Simulation summary

formula & symmetry & system & functional & remark & result \\
\hline
β-HgCrO4 & - & valence-band holes & r2SCAN with spin–orbit coupling & - & Seebeck coefficient (1e+18 cm⁻³ doping, 900 K) 798 uV/K; Seebeck coefficient (1e+19 cm⁻³ doping, 900 K) 600 uV/K; Seebeck coefficient (1e+20 cm⁻³ doping, 900 K) 403 uV/K; Seebeck coefficient (1e+21 cm⁻³ doping, 900 K) 215 uV/K \\
triclinic yttrium silver oxide Y3AgO6 & P-1, #2 & valence-band holes & HSE06 with spin–orbit coupling & - & Seebeck coefficient (1e+18 cm⁻³ doping, 900 K) 790 uV/K; Seebeck coefficient (1e+19 cm⁻³ doping, 900 K) 592 uV/K; Seebeck coefficient (1e+20 cm⁻³ doping, 900 K) 394 uV/K; Seebeck coefficient (1e+21 cm⁻³ doping, 900 K) 197 uV/K \\
orthorhombic cesium phosphide Cs2P3 & Fmmm, #69 & electron transport & HSE06 with spin–orbit coupling & - & Seebeck coefficient (1e+18 cm⁻³ doping, 900 K) -693 uV/K; Seebeck coefficient (1e+19 cm⁻³ doping, 900 K) -496 uV/K; Seebeck coefficient (1e+20 cm⁻³ doping, 900 K) -301 uV/K; Seebeck coefficient (1e+21 cm⁻³ doping, 900 K) -118 uV/K \\
tetragonal barium tin fluoride Ba4SnF10 & I4/m, #87 & electron transport & HSE06 with spin–orbit coupling & - & Seebeck coefficient (1e+18 cm⁻³ doping, 900 K) -738 uV/K; Seebeck coefficient (1e+19 cm⁻³ doping, 900 K) -539 uV/K; Seebeck coefficient (1e+20 cm⁻³ doping, 900 K) -341 uV/K; Seebeck coefficient (1e+21 cm⁻³ doping, 900 K) -142 uV/K \\
α-SnO & - & valence-band holes & r2SCAN with spin–orbit coupling & The undoped crystal's own electrons and holes change the coefficient by 10 μV/K or more up to 10²⁰ per cm³ at 300 K, up to 10²⁰ at 600 K and up to 10²⁰ at 900 K, and the second set's often at heavier doping and lower temperature too. Those values, of which some even have their sign reversed, hang on the gap, and on giving electrons and holes the same relaxation time. r2SCAN usually makes a gap too narrow. HSE06 gives these bands a gap of 0.27 eV & Seebeck coefficient (1e+18 cm⁻³ doping, 900 K) -80 uV/K; Seebeck coefficient (1e+19 cm⁻³ doping, 900 K) -72 uV/K; Seebeck coefficient (1e+20 cm⁻³ doping, 900 K) 23 uV/K; Seebeck coefficient (1e+21 cm⁻³ doping, 900 K) 95 uV/K \\
BaTiO3 & Amm2 & electrons & HSE06 with spin–orbit coupling & - & Seebeck coefficient (1e+18 cm⁻³ doping, 900 K) -752 uV/K; Seebeck coefficient (1e+19 cm⁻³ doping, 900 K) -555 uV/K; Seebeck coefficient (1e+20 cm⁻³ doping, 900 K) -363 uV/K; Seebeck coefficient (1e+21 cm⁻³ doping, 900 K) -196 uV/K \\
Pm2O3 & P-3m1 & electrons & HSE06 & - & Seebeck coefficient (1e+18 cm⁻³ doping, 900 K) -695 uV/K; Seebeck coefficient (1e+19 cm⁻³ doping, 900 K) -497 uV/K; Seebeck coefficient (1e+20 cm⁻³ doping, 900 K) -305 uV/K; Seebeck coefficient (1e+21 cm⁻³ doping, 900 K) -155 uV/K \\
rhombohedral zinc selenide ZnSe & R3m, #160 & electron transport & HSE06 with spin–orbit coupling & - & Seebeck coefficient (1e+18 cm⁻³ doping, 900 K) -386 uV/K; Seebeck coefficient (1e+19 cm⁻³ doping, 900 K) -198 uV/K; Seebeck coefficient (1e+20 cm⁻³ doping, 900 K) -67 uV/K \\
orthorhombic CuAlTeS & I212121, #24 & valence-band holes & HSE06 with spin–orbit coupling & - & Seebeck coefficient (1e+18 cm⁻³ doping, 900 K) 752 uV/K; Seebeck coefficient (1e+19 cm⁻³ doping, 900 K) 554 uV/K; Seebeck coefficient (1e+20 cm⁻³ doping, 900 K) 362 uV/K; Seebeck coefficient (1e+21 cm⁻³ doping, 900 K) 182 uV/K \\
orthorhombic KCN & Pmmn, #59 & valence-band holes & r2SCAN with spin–orbit coupling & - & Seebeck coefficient (1e+18 cm⁻³ doping, 900 K) 831 uV/K; Seebeck coefficient (1e+19 cm⁻³ doping, 900 K) 633 uV/K; Seebeck coefficient (1e+20 cm⁻³ doping, 900 K) 435 uV/K; Seebeck coefficient (1e+21 cm⁻³ doping, 900 K) 243 uV/K \\
trigonal scandium telluride Sc2Te3 & P-31c, #163 & electron transport & r2SCAN with spin–orbit coupling & The undoped crystal's own electrons and holes change the coefficient by 10 μV/K or more up to 10¹⁹ per cm³ at 300 K, up to 10²⁰ at 600 K and up to 10²⁰ at 900 K, and the second set's often at heavier doping and lower temperature too. Those values, of which some even have their sign reversed, hang on the gap, and on giving electrons and holes the same relaxation time. r2SCAN usually makes a gap too narrow. HSE06 gives these bands a gap of 0.54 eV & Seebeck coefficient (1e+18 cm⁻³ doping, 900 K) 113 uV/K; Seebeck coefficient (1e+19 cm⁻³ doping, 900 K) 101 uV/K; Seebeck coefficient (1e+20 cm⁻³ doping, 900 K) -76 uV/K; Seebeck coefficient (1e+21 cm⁻³ doping, 900 K) -149 uV/K \\
RhSb3 & Im-3 & holes & HSE06 with spin–orbit coupling & - & Seebeck coefficient (1e+18 cm⁻³ doping, 900 K) 67 uV/K; Seebeck coefficient (1e+19 cm⁻³ doping, 900 K) 96 uV/K \\
B2 TiBe & - & valence-band holes & HSE06 with spin–orbit coupling & - & Seebeck coefficient (1e+18 cm⁻³ doping, 900 K) 31 uV/K; Seebeck coefficient (1e+19 cm⁻³ doping, 900 K) 31 uV/K; Seebeck coefficient (1e+20 cm⁻³ doping, 900 K) 32 uV/K; Seebeck coefficient (1e+21 cm⁻³ doping, 900 K) 40 uV/K \\
rhombohedral mercury zinc oxide HgZnO2 & R-3m, #166 & electron transport & HSE06 with spin–orbit coupling & - & Seebeck coefficient (1e+18 cm⁻³ doping, 900 K) -649 uV/K; Seebeck coefficient (1e+19 cm⁻³ doping, 900 K) -453 uV/K; Seebeck coefficient (1e+20 cm⁻³ doping, 900 K) -274 uV/K; Seebeck coefficient (1e+21 cm⁻³ doping, 900 K) -120 uV/K \\
monoclinic yttrium tungsten nitride YWN3 & P21/m, #11 & electron transport & HSE06 with spin–orbit coupling & - & Seebeck coefficient (1e+18 cm⁻³ doping, 900 K) -586 uV/K; Seebeck coefficient (1e+19 cm⁻³ doping, 900 K) -389 uV/K; Seebeck coefficient (1e+20 cm⁻³ doping, 900 K) -200 uV/K; Seebeck coefficient (1e+21 cm⁻³ doping, 900 K) -61 uV/K \\
Ba3WO6 & R-3 & electrons & HSE06 with spin–orbit coupling & - & Seebeck coefficient (1e+18 cm⁻³ doping, 900 K) -725 uV/K; Seebeck coefficient (1e+19 cm⁻³ doping, 900 K) -527 uV/K; Seebeck coefficient (1e+20 cm⁻³ doping, 900 K) -329 uV/K; Seebeck coefficient (1e+21 cm⁻³ doping, 900 K) -137 uV/K \\